First-principles data

We ran r²SCAN on germanium at the coincidence-lattice interface of rhodium (111) with the nitrogen-terminated (111) face of TiN (one solute atom per 1.00 nm², with TiN strained -0.4% and -0.4% to fit a 16:13 surface-cell match at 13.9° rotation) (remark: not checked against measurements; an idealized interface, with no sites tried inside the TiN; the host has moments that may be an artifact) and found that its E_seg^FS, solute from a bulk substitutional site in Rh to the TiN fracture surface (negative = binding) is -0.59 eV.